FeCoPtNi in Pmmm, -0.8% uniaxial strain along [001] / PET-OMat-S (machine-learned potential) / strain energy: 0.463 meV atom⁻¹ / applied uniaxial stress (σ > 0 for tension): -1.508 GPa
Ru₃Rh₂Al₅ in P4/mmm, -2% isotropic strain within the (100) plane / SevenNet-0 (machine-learned potential) / strain energy: 7.814 meV atom⁻¹ / half-trace of the in-plane stress tensor (compression negative): -4.327 GPa
In₂Ga₃Sb₅ in Imm2, -1.2% [100] uniaxial strain / PBEsol / strain energy: 1.009 meV atom⁻¹ / applied uniaxial stress (σ > 0 for tension): -0.854 GPa
YSc2In2N5 in Immm, -0.8% biaxial strain in the (001) plane / MACE-MPA-0+D3(BJ) (machine-learned potential) / strain energy: 2.040 meV atom⁻¹ / half-trace of the in-plane stress tensor (compression negative): -3.308 GPa
InAlO₃ in R3m, -3% isotropic strain within the (11-20) plane / AM05 / strain energy: 18.13 meV atom⁻¹ / half-trace of the in-plane stress tensor (compression negative): -8.543 GPa
Cd4SnSiO8 in I-4, -0.75% uniaxial strain along [001] / PBE / strain energy: 0.150 meV atom⁻¹ / applied uniaxial stress (σ > 0 for tension): -0.415 GPa
WS2 in P63/mmc, +2% biaxial strain in the (0001) plane / PBE+D3(BJ) / strain energy: 12.37 meV atom⁻¹ / half-trace of the in-plane stress tensor (compression negative): 5.634 GPa
CuAu-ordered GaAlN₂ in P-4m2, +1% isotropic strain within the (001) plane / vdW-DF / strain energy: 1.820 meV atom⁻¹ / half-trace of the in-plane stress tensor (compression negative): 2.478 GPa
2H-CuAlO2 in P63/mmc, +2.4% biaxial strain in the (0001) plane / PET-MAD-S 1.6 (machine-learned potential) / strain energy: 12.23 meV atom⁻¹ / half-trace of the in-plane stress tensor (compression negative): 7.851 GPa
B11 TiCu, (100)-plane biaxial strain: +1%, cell clamped out of plane / WC (remark: doubtful: it includes the strain energy of another functional's geometry) / strain energy: 3.109 meV atom⁻¹
NaLiS2 in P3m1, +1.5% biaxial strain in the (0001) plane / PBEsol+D3 / strain energy: 2.174 meV atom⁻¹ / half-trace of the in-plane stress tensor (compression negative): 1.210 GPa
ZrTaCN in P4/mmm, uniaxial ε_[001] = +1.6%, ε⊥ = 0 / SevenNet-l3i5 (machine-learned potential) / strain energy: 4.521 meV atom⁻¹ / applied uniaxial stress (σ > 0 for tension): 7.468 GPa
TiO₂(B) in C2/m, -3% isotropic strain within the (001) plane / rigid-ion Morse (force field) (remark: doubtful: it relaxed to a cell whose proportions differ from the given one's by over 8%) / strain energy: 27.06 meV atom⁻¹ / half-trace of the in-plane stress tensor (compression negative): -12.58 GPa
W₄Mo₂Ir₃Ag₃ in Pm, -2% isotropic strain within the (001) plane / PET-OMAD-S (machine-learned potential) / strain energy: 17.33 meV atom⁻¹ / half-trace of the in-plane stress tensor (compression negative): -8.852 GPa
Cr₂FeCoO₆ in R3, -1% isotropic strain within the (11-20) plane / SevenNet-0 (machine-learned potential) / strain energy: 1.173 meV atom⁻¹ / half-trace of the in-plane stress tensor (compression negative): -1.881 GPa
Zr₂Fe₃Ga in P6₃/mmc, +1.6% isotropic strain within the (10-10) plane / SevenNet-l3i5 (machine-learned potential) / strain energy: 4.689 meV atom⁻¹ / half-trace of the in-plane stress tensor (compression negative): 3.075 GPa
CO2 in Ima2, +2% biaxial strain in the (010) plane, other dimensions held / PBEsol / strain energy: 8.498 meV atom⁻¹ / half-trace of the in-plane stress tensor (compression negative): 7.738 GPa
GeSi₄C₄Sn in P3m1, +2% isotropic strain within the (10-10) plane / MACE-MPA-0 (machine-learned potential) / strain energy: 7.079 meV atom⁻¹ / half-trace of the in-plane stress tensor (compression negative): 4.114 GPa
Ga₄AlPAs₄ in R3m, (0001)-plane biaxial strain: +2%, cell clamped out of plane / GFN1-xTB (tight binding) / strain energy: 7.917 meV atom⁻¹ / half-trace of the in-plane stress tensor (compression negative): 2.627 GPa
α-quartz BeF₂, sheared by +1.5% between the [11-20] and [0001] axes / PBE / strain energy: 0.237 meV atom⁻¹ / shear stress component: 0.412 GPa
NbW₂S₆, isolated sheet, ε_biax = -2% in plane / MACE-MPA-0 (machine-learned potential) / strain energy: 12.46 meV atom⁻¹ / mean in-plane 2D stress (positive = tensile): -3.499 N/m
T′-La₂CuO₄ in I4/mmm, +1% [100] uniaxial strain / PBEsol / strain energy: 0.602 meV atom⁻¹ / applied uniaxial stress (σ > 0 for tension): 1.502 GPa
Sr₂CrReO₆ in Fm-3m, +1.5% isotropic strain within the (111) plane / CHGNet 0.3.0 (machine-learned potential) / strain energy: 3.256 meV atom⁻¹ / half-trace of the in-plane stress tensor (compression negative): 2.857 GPa
GaAlSb₂ in P3m1, +0.75% [11-20] uniaxial strain / PBEsol / strain energy: 0.371 meV atom⁻¹ / applied uniaxial stress (σ > 0 for tension): 0.592 GPa
CoAg₂Cu in P-6m2, -0.5% isotropic strain within the (0001) plane / EAM (force field) / strain energy: 0.531 meV atom⁻¹ / half-trace of the in-plane stress tensor (compression negative): -1.177 GPa
In6SbAs5 in P3m1, -2% uniaxial strain along [0001] / PBEsol / strain energy: 3.245 meV atom⁻¹ / applied uniaxial stress (σ > 0 for tension): -1.681 GPa
GaTe, isolated sheet, ε_biax = +6% in plane / WC / strain energy: 51.71 meV atom⁻¹ / mean in-plane 2D stress (positive = tensile): 3.397 N/m
rock-salt LaN, -1.2% [001] uniaxial strain / LDA / strain energy: 1.480 meV atom⁻¹ / applied uniaxial stress (σ > 0 for tension): -2.410 GPa
Ruddlesden-Popper Sr₂TiO₄ in I4/mmm, -1% [100] uniaxial strain / rigid-ion Morse (force field) / strain energy: 0.623 meV atom⁻¹ / applied uniaxial stress (σ > 0 for tension): -1.460 GPa
wurtzite CuCl in P6₃mc, +2% isotropic strain within the (0001) plane / GFN1-xTB (tight binding) / strain energy: 3.829 meV atom⁻¹ / half-trace of the in-plane stress tensor (compression negative): 1.467 GPa
Li₂Ba₂Cd₃Sn₃ in Cm, -0.75% isotropic strain within the (100) plane / PBEsol (remark: doubtful: the k-mesh, or the interpolation on it, may be too coarse) / strain energy: 0.541 meV atom⁻¹ / half-trace of the in-plane stress tensor (compression negative): -0.306 GPa
Hf₂ZrCN₂ in C2, +2.4% isotropic strain within the (001) plane / SevenNet-0 (machine-learned potential) / strain energy: 15.65 meV atom⁻¹ / half-trace of the in-plane stress tensor (compression negative): 8.360 GPa